compound; symmetry; case; method; remark; result
ZrFe10Si2; #12; V_Si^× defect, 26-atom supercell; r2SCAN+rVV10; -; "density of states within about 0.4 eV of the Fermi level 0.596 states/eV per atom; spin polarisation near the Fermi level -28.20 %; net spin moment of the cell 47.95 μB; largest spin moment on one atom 2.878 μB"
Sr2IrNiGa4; Pm; -; v2-sregTM; -; density of states within about 0.4 eV of the Fermi level 0.489 states/eV per atom
Nb4GaC3; #194; Hf_Nb defect (3-fold site), 12.5% Hf substitution; r2SCAN+SOC; -; density of states within about 0.4 eV of the Fermi level 0.255 states/eV per atom
La4PSe3; #139; -; DFT (PBEsol); -; "density of states within about 0.4 eV of the Fermi level 0.506 states/eV per atom; shear modulus (Hill average) 40.60 GPa; Young's modulus (Hill average) 103.8 GPa; elastic constant C11 195.9 GPa; elastic constant C12 20.03 GPa; elastic constant C13 20.30 GPa"
Mg2MnIr5B2; #127; Cu_Ir defect (4-fold site), 1-in-20 replacement; DFT (PBEsol); not the ground state; "density of states within about 0.4 eV of the Fermi level 0.380 states/eV per atom; spin polarisation near the Fermi level 35.29 %; largest spin moment on one atom 3.001 μB"
U2Co3Si; #194; -; HSE06 hybrid DFT; -; "density of states within about 0.4 eV of the Fermi level 0.418 states/eV per atom; spin polarisation near the Fermi level 11.72 %; largest spin moment on one atom 0.812 μB"
Mg3Sc3Rh2; P-62m; neutral Sc-on-Mg antisite, 24-atom cell; DFT (PBEsol); -; density of states within about 0.4 eV of the Fermi level 0.778 states/eV per atom
TaNb3Co6Cu2; #8; O_i^× defect, 36-atom supercell; HISS; -; density of states within about 0.4 eV of the Fermi level 0.501 states/eV per atom
CsRu2As2; I4/mmm; -; LAK; -; density of states within about 0.4 eV of the Fermi level 0.672 states/eV per atom
CaAuBi; Cmc21; Cd substituting for Au, 1 in 8; rev-vdW-DF2; -; density of states within about 0.4 eV of the Fermi level 0.341 states/eV per atom
Mg2Ir5AlB2; #127; Mg_Al^× defect, 40-atom supercell; r2SCAN meta-GGA; -; density of states within about 0.4 eV of the Fermi level 0.296 states/eV per atom
ordered Hf0.75Zr0.25Co; #166; -; r2SCAN meta-GGA; -; "density of states within about 0.4 eV of the Fermi level 0.468 states/eV per atom; spin polarisation near the Fermi level 63.47 %; largest spin moment on one atom 1.441 μB"
Nb5Te4; #87; As_Nb defect (7-fold site), 1-in-15 replacement; r2SCAN meta-GGA; doubtful: the cells may differ in a second way, such as a distortion that only some of them made, so their differences needn't come from the stated change; density of states within about 0.4 eV of the Fermi level 0.485 states/eV per atom
LiFePb2O6; #146; V_Pb^× defect (site 2 of 2), 40-atom supercell; BEEF-vdW; -; "density of states within about 0.4 eV of the Fermi level 0.220 states/eV per atom; spin polarisation near the Fermi level -86.03 %; net spin moment of the cell 8.043 μB; largest spin moment on one atom 1.796 μB"
Sc6As3SeS2; #12; V_Sc^× defect (next to 3 As and 3 S), 36-atom supercell; r2SCAN meta-GGA; -; density of states within about 0.4 eV of the Fermi level 0.315 states/eV per atom
BaCa2Al; #11; -; r2SCAN meta-GGA; -; density of states within about 0.4 eV of the Fermi level 0.887 states/eV per atom
InGa3N2As2; #35; Si_In defect, 1-in-4 replacement; vdW-DF2; -; density of states within about 0.4 eV of the Fermi level 0.108 states/eV per atom
Ti2AlC MAX phase; -; Co_Ti defect, 1-in-16 replacement; r2SCAN+rVV10; -; density of states within about 0.4 eV of the Fermi level 0.475 states/eV per atom
Cu2In3Ga; P-4m2; -; MS-B86bl; -; density of states within about 0.4 eV of the Fermi level 0.311 states/eV per atom
YNb2Pd9; P4/mmm; -; r2SCAN+D3(BJ); -; density of states within about 0.4 eV of the Fermi level 0.864 states/eV per atom
Nb6W; C2/m; -; DFT (PBEsol); -; density of states within about 0.4 eV of the Fermi level 1.204 states/eV per atom
ZrAuIn; #194; V_In^× defect, 36-atom supercell; r2SCAN meta-GGA; -; density of states within about 0.4 eV of the Fermi level 0.428 states/eV per atom
A15 Ti3Pt; -; Mg_Pt defect, 1-in-8 replacement; DFT (PBEsol); -; density of states within about 0.4 eV of the Fermi level 1.221 states/eV per atom
Hf4Ti3N7; #160; O_N defect (site 7 of 7), 4.76% O substitution; DFT (PBEsol); -; density of states within about 0.4 eV of the Fermi level 0.362 states/eV per atom
MoCo2Al; #225; Co_Mo^× defect, 32-atom supercell; r2SCAN meta-GGA; -; "density of states within about 0.4 eV of the Fermi level 0.448 states/eV per atom; spin polarisation near the Fermi level 67.00 %; net spin moment of the cell 22.91 μB; largest spin moment on one atom 1.814 μB"
Sr2Ir3AgSn4; #115; Ag_Sn^× defect (site 1 of 3), 30-atom supercell; HSE06 hybrid DFT; -; density of states within about 0.4 eV of the Fermi level 0.492 states/eV per atom
Ti4WAl2C3; #160; V_Ti^× defect (site 4 of 4), 40-atom supercell; r2SCAN meta-GGA; -; density of states within about 0.4 eV of the Fermi level 0.368 states/eV per atom
Pt2S2SeTe; #10; S_Se^× defect, 24-atom supercell; HSE06 hybrid DFT; -; density of states within about 0.4 eV of the Fermi level 0.081 states/eV per atom
La2Ru2Ir2As3P; #5; -; HSE06 hybrid DFT; -; density of states within about 0.4 eV of the Fermi level 0.347 states/eV per atom
BaPdCu5P2; #123; P_Pd^× defect, 36-atom supercell; HISS; -; density of states within about 0.4 eV of the Fermi level 0.199 states/eV per atom
Ti5Ta; #189; Mo_Ta defect, 1-in-6 replacement; r2SCAN meta-GGA; -; density of states within about 0.4 eV of the Fermi level 1.322 states/eV per atom
ScCoH3; Cmcm; neutral Sc vacancy, 40-atom cell; HSEsol; -; density of states within about 0.4 eV of the Fermi level 0.107 states/eV per atom